Computed values

trigonal WZrSeTe$_{3}$ (space group P3m1), -2.25% [1$\bar{1}$00] uniaxial strain, lateral dimensions fixed
functional: rev-vdW-DF2
electronic density of states near the Fermi level (within about 0.2 eV): 0.395 states/eV per atom

orthorhombic NiCu$_{7}$ (space group Cmmm), under 12 GPa pressure
functional: LDA
electronic density of states near the Fermi level (within about 0.2 eV): 0.358 states/eV per atom

cubic AsTe (space group Fm$\bar{3}$m)
functional: LDA
electronic density of states near the Fermi level (within about 0.2 eV): 0.546 states/eV per atom
average Fermi velocity: 14.83 10⁵ m/s

K2AgF4 (space group I4/mmm)
functional: PBEsol
electronic density of states near the Fermi level (within about 0.2 eV): 0.396 states/eV per atom

cubic LuNi$_{4}$Sn (space group F$\bar{4}$3m), (001) in-plane biaxial strain of +1%
functional: PW91
electronic density of states near the Fermi level (within about 0.2 eV): 0.889 states/eV per atom

HfTiN2 (space group P4/mmm), at 2.5 GPa
functional: r2SCAN+rVV10
electronic density of states near the Fermi level (within about 0.2 eV): 0.382 states/eV per atom
average Fermi velocity: 7.865 10⁵ m/s

TaZrSe3Te (space group P3m1)
functional: LDA
electronic density of states near the Fermi level (within about 0.2 eV): 0.589 states/eV per atom

triclinic CuHfF$_{6}$ (space group P$\bar{1}$)
functional: PBEsol
electronic density of states near the Fermi level (within about 0.2 eV): 0.819 states/eV per atom